* Y5GeTe4 [I4/m], (001) surface, 12.0 Å film: HSEsol (remark: doubtful: it includes the strain energy of another functional's geometry) surface energy 0.55 J/m2
* Mo2NbSe6 [Cm, No. 8]: TM density of states within about 0.4 eV of the Fermi level 0.400 states/eV per atom
* WNbTa2C4(110) [P4mm, No. 99], 11.1 Å film: v2-sregTM density of states within about 0.2 eV of the Fermi level 0.408 states/eV per atom
* Au3Mg4As(10-10) [R-3m, No. 166], 5.3 Å film: HSE work function 4.15 eV
* Bi2O2ClBr [P4mm], Pb substituting for Bi (site 2 of 2), 1 in 8: LAK net spin moment of the cell 1 μB, largest spin moment on one atom 0.209 μB
* VCa2N3 [Cmc2_1, No. 36], phosphorus incorporated on the nitrogen sublattice (4-fold site), 1 in 18: HSE calculated widest gap near the Fermi level 2.867 eV, calculated gap between filled and empty levels 2.867 eV
* In2Pd7Ba3 [C2/m, No. 12], lead incorporated on the indium sublattice, 1 in 6: GGA-PBEsol density of states within about 0.4 eV of the Fermi level 0.433 states/eV per atom
* SrZnOTe [P63mc], (11-20) surface, 4.2 Å film: GGA-PBEsol calculated smallest direct gap 2.718 eV